{"formula": "tetragonal CrSi2", "sg": "I4/mmm, No. 139", "case": "Re_Cr, 1 in 9", "xc": "AM05", "remark": "doubtful: it includes the strain energy of another functional's geometry", "substitution energy [eV]": 0.27}